Simulation summary

orthorhombic Ag₃Sn (100) surface, film thickness 4.8 Å / GGA-PBEsol / γ_surf 0.79 J m-2
Fe5Ni (space group Cmmm), (010) surface, 7.8 Å film / GGA-PBE (remark: doubtful: it includes the strain energy of another functional's geometry) / γ_surf 2.48 J m-2
WAs₂ (110) surface (space group C2/m, monoclinic), film thickness 9.3 Å / GGA-PBE / γ_surf 0.98 J m-2
AlBAs2 (space group R3m), (11-20) surface, 5.5 Å film / DFT-LDA / γ_surf 0.73 J m-2
ilmenite MgSnO₃ (112̄0) surface, film thickness 8.0 Å / CHGNet 0.3.0 (machine-learned potential) / γ_surf 1.15 J m-2
ε-TiO (101̄0) surface, film thickness 11.4 Å / PBE+rVV10L+U (remark: doubtful: it includes the strain energy of another functional's geometry) / γ_surf 2.09 J m-2
CrSi2-type HfSn₂ (0001) surface, film thickness 10.1 Å / r2SCAN meta-GGA (remark: doubtful: it includes the strain energy of another functional's geometry) / γ_surf 1.28 J m-2
ScCu2N2I (space group P-6m2), (11-20) surface, 8.1 Å film / GGA-PBEsol / γ_surf 0.60 J m-2
ordered Hf₀.₅Zr₀.₅O₂ (100) surface (space group Cmmm, orthorhombic), film thickness 6.9 Å / rev-vdW-DF2 (remark: doubtful: the cell isn't fully relaxed) / γ_surf 1.06 J m-2
Hf₄Al₂CN (112̄0) surface (space group P3̄m1, trigonal), film thickness 8.0 Å / GGA-PBEsol / γ_surf 2.39 J m-2
Sc4AlN5 (space group I4/mmm), (110) surface, 4.5 Å film / DFT-LDA (remark: doubtful: it includes the strain energy of another functional's geometry) / γ_surf 1.57 J m-2
ordered TiSe₀.₅S₀.₅ (100) surface (space group Imm2, orthorhombic), film thickness 9.9 Å / rev-vdW-DF2 (remark: doubtful: it includes the strain energy of another functional's geometry) / γ_surf 1.69 J m-2
BAlN₂ (112̄0) surface (space group P3m1, trigonal), film thickness 5.7 Å / GGA-PBEsol / γ_surf 0.81 J m-2
HfMoN₂ (112̄0) surface (space group P6̄m2, hexagonal), film thickness 5.5 Å / DFT-LDA (remark: doubtful: it includes the strain energy of another functional's geometry) / γ_surf 1.47 J m-2
cubic SrF₂ (111) surface (space group Fm3̄m, cubic), film thickness 13.3 Å / PET-MAD-S 1.6 (machine-learned potential) / γ_surf 0.45 J m-2; vs lab value: surface energy 0.356 J/m² (single crystal, (111) face, cleavage)
In₅GaP₆ (101̄0) surface (space group P31m, trigonal), film thickness 18.7 Å / PW91 (remark: doubtful: it includes the strain energy of another functional's geometry) / γ_surf 0.54 J m-2
Ta₂RuCo (110) surface (space group P4/mmm, tetragonal), film thickness 6.4 Å / PET-OMat-S (machine-learned potential) (remark: not the ground state) / γ_surf 2.09 J m-2
HfTiO4 (space group P2/c), (001) surface, 7.7 Å film / GGA-PBEsol (remark: doubtful: it includes the strain energy of another functional's geometry) / γ_surf 1.28 J m-2
BeAgGaS₃ (100) surface (space group P1̄, triclinic), film thickness 9.7 Å / DFT-LDA / γ_surf 0.98 J m-2
Mg3H2Cl4 (space group I4/mmm), (100) surface, 3.6 Å film / PBE+D3 (remark: doubtful: it includes the strain energy of another functional's geometry) / γ_surf 0.42 J m-2
Au (space group Fm-3m), (111) surface, 4.7 Å film / DFT-LDA / γ_surf 1.11 J m-2; vs lab value: Au (fcc, Fm-3m): mean surface energy 1.4 J/m²
L12 ZrIr3 (space group Pm-3m), (111) surface, 13.8 Å film / PET-OMat-S (machine-learned potential) / γ_surf 2.13 J m-2
ZrSiTe (100) surface (space group P4/nmm, tetragonal), film thickness 5.5 Å / GGA-PBE (remark: doubtful: it includes the strain energy of another functional's geometry) / γ_surf 1.45 J m-2
ordered Zr₀.₅Ti₀.₅Si₀.₅Ge₀.₅ (010) surface (space group P2₁/m, monoclinic), film thickness 3.7 Å / GGA-PBEsol / γ_surf 1.94 J m-2
W₂MoSi₆ (100) surface (space group C2/m, monoclinic), film thickness 11.8 Å / GGA-PBE / γ_surf 2.40 J m-2
ScCu2GaO4 (space group P-3m1), (11-20) surface, 4.6 Å film / GGA-PBEsol / γ_surf 1.12 J m-2
SrFe2As2 (space group I4/mmm), (101) surface, 3.7 Å film / GGA-PBEsol / γ_surf 1.33 J m-2
BaMgSi (space group P4/nmm), (100) surface, 6.9 Å film / PET-OMAD-S (machine-learned potential) / γ_surf 0.81 J m-2
rock-salt MgO (001) surface, film thickness 8.5 Å / GGA-PBE / γ_surf 0.89 J m-2; vs lab value: surface energy 1.2 J/m² ((001) face, extrapolated to 0 K, cleavage or contact angle)
RuIrGe2 (space group Pmn21), (010) surface, 11.8 Å film / GGA-PBE (remark: doubtful: it includes the strain energy of another functional's geometry) / γ_surf 2.07 J m-2
Na₃PSe₄ (100) surface (space group P4̄2₁c, tetragonal), film thickness 18.4 Å / PET-OMAD-S (machine-learned potential) / γ_surf 0.27 J m-2
CrFe₂ (101̄0) surface (space group P3̄m1, trigonal), film thickness 13.7 Å / vdW-DF (remark: doubtful: it includes the strain energy of another functional's geometry) / γ_surf 2.75 J m-2